{"compound": "ordered In0.25Ga0.5Al0.25As", "space_group": "I-42m, tetragonal", "method": "sX-LDA", "volume [Å3/atom]": 23}
{"compound": "TaN", "space_group": "P-62m", "method": "r2SCAN meta-GGA", "a-axis lattice constant [angstrom]": 5.201, "unit cell dimension c [angstrom]": 2.909, "ρ [g/cm^3]": 14.25, "mean nearest-neighbour distance [angstrom]": 2.082, "average distance between Ta and its 3 nearest neighbours [angstrom]": 2.123, "experiment": "a = 5.191, c = 2.906 Å (ε, hexagonal), density = 14.1 g/cm³ (hexagonal, directly measured, not X-ray density)"}
{"compound": "In1 Mn1 V1", "space_group": "I4mm, tetragonal", "method": "HSE06 hybrid DFT", "remark": "without LO-TO splitting", "top zone-centre optical mode [cm⁻¹]": 383}
{"compound": "P2 Te5", "space_group": "C2/m, monoclinic", "system": "on the lattice of As2Te5", "method": "rVV10", "theoretical VBM–CBM gap [eV]": 0.0}
{"compound": "Ag3 Ca1 Ga2", "space_group": "Cmmm, orthorhombic", "method": "HISS", "bulk elastic modulus [GPa]": 69}
{"compound": "C1 Ge3 Si3 Sn1", "space_group": "P3m1, trigonal", "method": "r2SCAN meta-GGA", "a-axis lattice constant [angstrom]": 3.812, "unit cell dimension c [angstrom]": 12.65, "ρ [g/cm^3]": 4.516, "mean nearest-neighbour distance [angstrom]": 2.242}
{"compound": "Al1 Nb1 V2", "space_group": "I4/mmm, tetragonal", "method": "RPA@r2SCAN", "E_f [eV atom⁻¹]": -0.1}
{"compound": "F3 Mo1 Na3 O3", "space_group": "R3, rhombohedral", "method": "HSE06 hybrid DFT", "theoretical lowest direct bandgap [eV]": 5.748}
{"compound": "HfTi2Rh2NiAl3", "space_group": "Amm2", "method": "DFT (PBEsol)", "remark": "without LO-TO splitting", "top zone-centre optical mode [cm⁻¹]": 346}
{"compound": "P1 Rb3 Se4", "space_group": "I-43m, cubic", "method": "BEEF-vdW", "E_f [eV atom⁻¹]": -0.9}
{"compound": "Cl6 In1 Sr2 Tl1", "space_group": "R3, rhombohedral", "method": "DSH", "theoretical VBM–CBM gap [eV]": 6.0}
{"compound": "As3 Hf2 Si1", "space_group": "P-4m2, tetragonal", "method": "HSE06 hybrid DFT", "remark": "doubtful: it includes the strain energy of another functional's geometry", "E_f [eV atom⁻¹]": -0.8}
{"compound": "AgSeO4", "space_group": "P-1", "system": "on the lattice of AgSO4", "method": "DFT (PBEsol)", "remark": "without LO-TO splitting", "top zone-centre optical mode [cm⁻¹]": 830}
{"compound": "Al2 Se5 Zn2", "space_group": "P-3m1, trigonal", "method": "rVV10", "C13 [GPa]": 17.39, "C33 [GPa]": 62.63, "C44 [GPa]": 11.54, "ν (Hill average)": 0.297}
{"compound": "La1 Mg1 Pd2 Si1", "space_group": "I-4m2, tetragonal", "method": "DFT (PBEsol)", "remark": "without LO-TO splitting", "top zone-centre optical mode [cm⁻¹]": 307}
{"compound": "InAu2Sb", "space_group": "R-3m", "method": "mBEEF", "average DOS within approximately ±0.2 eV of the Fermi level [states/eV per atom]": 0.430, "average Fermi velocity [10⁵ m/s]": 11.29}